DFT results

NbRuB in P-62m by GGA-PBE → DOS within ~0.4 eV of EF 0.572 states/eV per atom
AlAuAsBr in Cc, (010) surface plane, 22.8 Å slab by GGA-PBEsol → mean distance to the closest neighbouring atom 2.436 angstrom, slab thickness d between the centres of the outermost atoms 22.34 angstrom, minimum atomic pair distance r_min 2.351 angstrom
Al2CuNi in P4/mmm, substitutional silver impurity at the copper site, dopant: Ag, 12.5% by DFT-LDA → DOS within ~0.4 eV of EF 0.234 states/eV per atom
Zn5Se4Te in R3m by PET-OMat-S (machine-learned potential) (remark: without LO-TO splitting) → top zone-centre optical mode 227 cm-1
MoTaS4 in P-6m2 by GGA-PBEsol → DOS within ~0.4 eV of EF 0.332 states/eV per atom
WNbSSe3 in P3m1, substitutional phosphorus impurity at the sulfur site, 1/4 substitution by PBE+D3(BJ) → DOS within ~0.4 eV of EF 0.479 states/eV per atom
β-cristobalite SiO2 in I-42d, (110) surface plane, 8.8 Å slab by PBE+D3(BJ) → IP 8.16 eV [measured: SiO2 (amorphous): ionisation energy = 9.4 eV]
ordered Sn0.875Ge0.125 in P-43m by GGA-PBE → bulk modulus B 38 GPa
hcp Ru, neutral carbon in an interstitial position, 36 atoms per supercell by GGA-PBEsol → DOS within ~0.4 eV of EF 0.768 states/eV per atom
CuSr2O4 in I4/mmm, (001) surface plane, 18.1 Å slab by DFT-LDA → mean distance to the closest neighbouring atom 2.058 angstrom, slab thickness d between the centres of the outermost atoms 15.87 angstrom, minimum atomic pair distance r_min 1.895 angstrom
W3GeSi5 in Cm, Ga substituting for Si (site 1 of 5), 1 in 15 by GGA-PBE (remark: doubtful: it includes the strain energy of another functional's geometry) → ΔE_sub 0.57 eV
alpha-PbO in P4/nmm, sheet, 3 layers by DFT-LDA → energy of cleavage 0.33 J m⁻²